{"formula": "(311) murdochite-type Mg6MnO8 surface", "xc": "r2SCAN", "remark": "may be polar", "surface energy [J/m2]": 2.15}
{"formula": "Co5Ir3", "sg": "C2/c", "case": "(221) surface", "xc": "r2SCAN", "surface energy [J/m2]": 2.34}